DFT results

Q: What does r2SCAN+rVV10 give for triclinic C30H32N6O2 (P-1)?
A: The mean atoms-in-molecules (AIM) basin volume for C is 9.9 Å^3, the mean atoms-in-molecules (AIM) basin volume for H is 6.8 Å^3, the mean atoms-in-molecules (AIM) basin volume for O is 13.0 Å^3 and the mean atoms-in-molecules (AIM) basin volume for N is 12.7 Å^3.

Task: estimate the r²SCAN result for AgZnPS4 (Pna21).
Answer: mean atoms-in-molecules (AIM) basin volume for Ag 21.2 Å^3, mean atoms-in-molecules (AIM) basin volume for Zn 13.2 Å^3, mean atoms-in-molecules (AIM) basin volume for P 10.7 Å^3 and mean atoms-in-molecules (AIM) basin volume for S 25.4 Å^3

Q: What does r²SCAN give for cubic MgInGa (F-43m)?
A: The mean atoms-in-molecules (AIM) basin volume for Mg is 7.6 Å^3, the mean atoms-in-molecules (AIM) basin volume for In is 29.9 Å^3 and the mean atoms-in-molecules (AIM) basin volume for Ga is 30.2 Å^3.

Q: What does r²SCAN give for monoclinic Sr6ON2F3 (C2/m)?
A: The mean atoms-in-molecules (AIM) basin volume for Sr is 19.6 Å^3, the mean atoms-in-molecules (AIM) basin volume for O is 17.9 Å^3, the mean atoms-in-molecules (AIM) basin volume for N is 21.5 Å^3 and the mean atoms-in-molecules (AIM) basin volume for F is 16.5 Å^3.

Q: What does r²SCAN give for monoclinic Ag2Au3Zn2 (C2/m)?
A: The mean atoms-in-molecules (AIM) basin volume for Ag is 16.2 Å^3, the mean atoms-in-molecules (AIM) basin volume for Au is 19.3 Å^3 and the mean atoms-in-molecules (AIM) basin volume for Zn is 12.5 Å^3.

Task: estimate the r²SCAN result for tetragonal Ca2YIn (P4mm).
Answer: mean atoms-in-molecules (AIM) basin volume for Ca 21.3 Å^3, mean atoms-in-molecules (AIM) basin volume for Y 43.1 Å^3 and mean atoms-in-molecules (AIM) basin volume for In 50.0 Å^3

Q: What does r²SCAN give for orthorhombic BaZn2(BO3)2 (P2_12_12_1)?
A: The mean atoms-in-molecules (AIM) basin volume for Ba is 24.5 Å^3, the mean atoms-in-molecules (AIM) basin volume for Zn is 10.5 Å^3, the mean atoms-in-molecules (AIM) basin volume for B is 1.6 Å^3 and the mean atoms-in-molecules (AIM) basin volume for O is 15.0 Å^3.

Task: estimate the r²SCAN result for AgPtPS2 (Cmc21).
Answer: mean atoms-in-molecules (AIM) basin volume for Ag 20.3 Å^3, mean atoms-in-molecules (AIM) basin volume for Pt 17.1 Å^3, mean atoms-in-molecules (AIM) basin volume for P 13.8 Å^3 and mean atoms-in-molecules (AIM) basin volume for S 20.3 Å^3